With rev-vdW-DF2 on r2SCAN+rVV10 geometries, we obtain for the reaction Si-C + H2O → Si-OH + H-C of one molecule with one Si-C bond in a-SiCN:H with 21 at.% H (modeled as Si46N32C26H28) (3 typical bonds, averaged) (remark: the same calculation in r2SCAN+rVV10 missed its lab check on reaction energies; the glass is a bond-switching model; this glass's gap and easiest reactions may be those of defects; many such bonds gave no path) an energy of reaction from the separated gas molecule and glass, negative when energetically favored of -0.51 eV.
With rev-vdW-DF2//r2SCAN+rVV10, we obtain for the reaction O-Sn(NMe2)3* + H → O-Sn(NMe2)2* + HNMe2 (ligand's removal by a hydrogen atom; following O-H* + Sn(NMe2)4 → O-Sn(NMe2)3* + HNMe2; the grafted Sn is bonded to one O of the surface) on α-cristobalite SiO2(101) with 4.9 single silanols per nm² (1.63 nm² cell) (remark: not checked against measurements) a reaction energy with both reactants and products at infinite separation of -2.06 eV, a reaction energy at the most stable site found, from separated reactants to separated products of -2.24 eV, a reaction energy from separated reactants to adsorbed products, before desorption of -2.89 eV and a desorption energy of the volatile product of 0.83 eV.
With rev-vdW-DF2, we obtain for the reaction H2* + F* → HF* + H* on Ru(0001) precovered with 5.9 I per nm² (1.02 nm² cell) (remark: not checked against measurements) a reaction energy relative to isolated adsorbed species, without coadsorbate interactions of 0.25 eV.
With r2SCAN+rVV10//rev-vdW-DF2, we obtain for the reaction CH3C(CH)CH2* → CH2C(CH)CH2* + H* on Al/Ir-terminated IrAl(110) (remark: not checked against measurements) a reaction energy relative to isolated adsorbed species, without coadsorbate interactions of 0.20 eV.
With r2SCAN+rVV10//rev-vdW-DF2, we obtain for the reaction SiH4* + F* → SiH3* + HF* on Mo(110) precovered with 10.7 F per nm² (A = 1.12 nm²) (remark: not checked against measurements; the layer rearranges into a higher form than its reference, and a lower one may exist; an adsorbed state may be short-lived; it may split as it lands; the layer has a lower arrangement that the search missed) a reaction energy relative to isolated adsorbed species, without coadsorbate interactions of 0.28 eV.
Calculations on the reaction Al(acac)(CH3)2* → Al(acac)(CH3)* + CH3* on Al-terminated RuAl(100) (acac: acetylacetonate) with RPBE//rev-vdW-DF2 (remark: this method puts whole depositions too far uphill) yield a reaction energy relative to isolated adsorbed species, without coadsorbate interactions of -0.16 eV.
With RPBE//r2SCAN+rVV10, we obtain for the reaction H* + H* → H2(g) (recombinative desorption) at neighbouring atoms of two dimers in one row (Si-H and Si-H) on otherwise clean Si(001)-2×1 with one As atom substituted at the nearest equivalent top-layer site that is not bonded to the site (surface supercell of 2.36 nm²) (remark: not checked against measurements; a bare dimer is flat rather than buckled in some state) a reaction energy with products at infinite separation of 1.47 eV and a ΔE_rxn (adsorbed products, before desorption) of 1.93 eV.
With optB88-vdW//rev-vdW-DF2, we obtain for the loss of F from Al(CH3CH(CH2)CH3)F* forming Al(CH3CH(CH2)CH3)* and F* over Al3Ti(110) (Al-terminated) (remark: this method puts whole depositions too far uphill) a reaction energy relative to isolated adsorbed species, without coadsorbate interactions of 0.45 eV.
With r2SCAN+rVV10, we obtain for the reaction C4H9S* → C4H8 + SH* at a full inhibitor layer of butanethiol (bound by BuSH → C4H9S* + ½ H2; 6.1 per nm²) on bare Cu(111) surface (supercell area of 1.48 nm²) (remark: this method missed its lab check on layers' densities and losses) a reaction energy with products at infinite separation of 1.47 eV.
Calculations on the reaction Al-O + H2S → Al-SH + H-O of one molecule with one Al-O bond in amorphous phase of Al2O3 (single 1.77 Å bond picked for low TS energy, attacked Al 4-fold coordinated by O, leaving O 3-fold coordinated by Al with its other bonds at 91° and 138° to this one) with rev-vdW-DF2 on r2SCAN+rVV10 geometries (remark: the same calculation in r2SCAN+rVV10 missed its lab check on reaction energies; a learned potential made the glass; other bonds change too; the search is unsure in glasses with a metal; the attacked bond doesn't fully break) yield an energy of reaction from the separated gas molecule and glass, negative when energetically favored of 0.61 eV.
Calculations on the splitting of surface-bound HCN into surface-bound CH and one nitrogen adatom on the hafnium/nitrogen-terminated (100) face of HfN with RPBE//rev-vdW-DF2 (remark: not checked against measurements; the program warned about an electronic state) yield a reaction energy relative to isolated adsorbed species, without coadsorbate interactions of 2.03 eV.
With rev-vdW-DF2//r2SCAN+rVV10, we obtain for the reaction MoO2Cl2 → MoO2Cl2* (between the inhibitors) at a full inhibitor layer of pivalic acid (bound by tBuCOOH → C5H9O2* + ½ H2; 3.9 per nm²), less one molecule per cell, on bare TiN(100) slab (supercell area of 1.78 nm²) (remark: not checked against measurements) an energy of the adsorbed products relative to the separated reactants of -2.37 eV.
Calculations on the reaction Ta(NH2)Cl4* → TaCl4* + NH2* on N-terminated ε-TaN(10-11) with RPBE//rev-vdW-DF2 (remark: this method puts whole depositions too far uphill; a bond is so stretched that an adsorbate may be little more than its pieces) yield a reaction energy relative to isolated adsorbed species, without coadsorbate interactions of -1.19 eV.
With r2SCAN+rVV10//rev-vdW-DF2, we obtain for the reaction cyclo[CH2CH2CH2CH2CH2]* → cyclo[CH2CH2CH2CH2CH]* + H* on Si-terminated CoSi2(111) (remark: not checked against measurements) a reaction energy relative to isolated adsorbed species, without coadsorbate interactions of -0.39 eV.
With optB88-vdW//rev-vdW-DF2, we obtain for the reaction BH* → B* + H* on Ir(211) (remark: not checked against measurements) a reaction energy relative to isolated adsorbed species, without coadsorbate interactions of -0.36 eV.
Calculations on cleavage of hydrogen from surface-bound CH3CH2C, with CH3CHC and H both staying adsorbed, on TaSi2(10-12) terminated by silicon with RPBE//rev-vdW-DF2 (remark: not checked against measurements) yield a reaction energy relative to isolated adsorbed species, without coadsorbate interactions of 0.27 eV.
Calculations on the reaction BCl3(g) → BCl2* + Cl* (dissociative adsorption) at two neighbouring top atoms (bare Si and bare Si) on H-terminated Si(111) except at the reaction site (surface supercell of 1.15 nm²) with r2SCAN+rVV10 (remark: not checked against measurements) yield a reaction energy relative to the separated reactants of -2.60 eV.
Calculations on the Ni(111) surface reaction Cp + O → cyclo[CCHCHCHCH] + OH (all species adsorbed) with rev-vdW-DF2 (remark: not checked against measurements) yield a reaction energy relative to isolated adsorbed species, without coadsorbate interactions of 0.90 eV.
With r2SCAN+rVV10//rev-vdW-DF2, we obtain for the reaction Ti(N(CH3)2)2Cl2* → Ti(N(CH3)2)2Cl* + Cl* on Al-terminated γ-TiAl(110) (remark: this method puts whole depositions too far uphill; the slab's lower magnetic state isn't used) a reaction energy relative to isolated adsorbed species, without coadsorbate interactions of 0.30 eV.
With optB88-vdW//rev-vdW-DF2, we obtain for the elementary step *N2H4 → 2 *NH2 on Rh(111) in the presence of 4.0 preadsorbed NH species per nm² (A = 1.01 nm²) (remark: not checked against measurements) a reaction energy relative to isolated adsorbed species, without coadsorbate interactions of -1.14 eV.
Calculations on the reaction RuCp2 → C10H9Ru* + H* (by C-H scission; RuCp2 = bis(cyclopentadienyl)ruthenium) on bare W(110) surface (supercell area of 1.13 nm²) with RPBE//r2SCAN+rVV10 (remark: not checked against measurements) yield an energy of the adsorbed products relative to the separated reactants of -1.37 eV.
Calculations on the reaction Al(C2H5)Cl2* → Al(C2H5)Cl* + Cl* on Al/Ni-terminated NiAl(110) with optB88-vdW//rev-vdW-DF2 (remark: this method puts whole depositions too far uphill) yield a reaction energy relative to isolated adsorbed species, without coadsorbate interactions of 0.38 eV.
With rev-vdW-DF2, we obtain for the loss of one I atom from adsorbed SiHI3 to the Co/Si-terminated CoSi(100) surface, leaving SiHI2* and I* (remark: not checked against measurements; an adsorbate has partly split) a reaction energy relative to isolated adsorbed species, without coadsorbate interactions of -0.56 eV.
Calculations on cleavage of hydrogen from surface-bound NH2, with NH and H both staying adsorbed, on Mo3Si(110) terminated by silicon with RPBE//rev-vdW-DF2 (remark: not checked against measurements) yield a reaction energy relative to isolated adsorbed species, without coadsorbate interactions of 0.57 eV.